Computed values

r²SCAN+rVV10 on r²SCAN geometries gives cleavage through a sheet of Ta on Mo sites in the (001) plane of MoSi2 in I4/mmm (C11b structure, 2.44 Ta per nm² or 1 per 4 primitive cells of the plane, neutral cell, cut between atomic planes 1.33 Å apart, with Si outermost on both sides) (remark: not checked against measurements) a segregation energy per Ta atom from the bulk to the relaxed fracture surface (negative for an embrittler) of -0.32 eV, a relative change in relaxed work of separation with respect to the pure crystal of -2.2 % and a relaxed cleavage energy (sum over both faces) of 5.35 J m-2.